Computed values

GFN1-xTB (tight binding) predicts that Ge1 Si2 (Imm2) (-0.8% biaxial strain in the (001) plane) has a lowest ω_opt(Γ) (< 0 if imaginary) of 84.92 cm^-1.